Calculated properties

With DFT-PBEsol, we obtain for CoNi3Ge2Si2 (P4mm, No. 99) (uniaxial strain ε = -1.6% along [001]) a volume of 11.9 Å³ per atom.